{"formula": "Ag1 As3 Sn2", "sg": "No. 9", "xc": "PET-MAD-S 1.6 (machine-learned potential)", "ΔE_f [eV atom⁻¹]": -0.02}
{"formula": "Co3 Ru1", "sg": "No. 164", "xc": "GGA-PBEsol", "ΔE_f [eV atom⁻¹]": 0.10}
{"formula": "Ca2 Cd1 P2 Zn1", "sg": "No. 10", "xc": "r²SCAN", "ΔE_f [eV atom⁻¹]": -0.84}
{"formula": "C7 Sn1", "sg": "No. 215", "xc": "r2SCAN-L", "ΔE_f [eV atom⁻¹]": 1.30}
{"formula": "Ba2 Pt1 Si1", "sg": "No. 160", "xc": "r2SCAN-L", "remark": "doubtful: it includes the strain energy of another functional's geometry", "ΔE_f [eV atom⁻¹]": -0.71}
{"formula": "Au3 Cu3 Zn5", "sg": "No. 8", "xc": "optPBE-vdW", "remark": "doubtful: it includes the strain energy of another functional's geometry", "ΔE_f [eV atom⁻¹]": -0.12}
{"formula": "Ba1 Ca1 O2", "sg": "No. 62", "xc": "r2SCAN+rVV10", "ΔE_f [eV atom⁻¹]": -3.00}
{"formula": "Cu3 Mg2 Si4 Sr2 Zn1", "sg": "No. 8", "xc": "GGA-PBEsol", "ΔE_f [eV atom⁻¹]": -0.31}
{"formula": "La2 Mg3 Zn3", "sg": "No. 160", "xc": "PET-OMAD-S (machine-learned potential)", "ΔE_f [eV atom⁻¹]": -0.20}
{"formula": "Ca2 Cd1 I6", "sg": "No. 12", "case": "freestanding sheet, 1 layer", "xc": "r2SCAN+D3(BJ)-ATM", "ΔE_f [eV atom⁻¹]": -1.66}
{"formula": "Bi2 Pt1 Ru1 Ti2", "sg": "No. 122", "xc": "HSE", "ΔE_f [eV atom⁻¹]": -0.60}
{"formula": "Ni3 Ru1 Si2", "sg": "No. 26", "xc": "r²SCAN", "ΔE_f [eV atom⁻¹]": -0.54}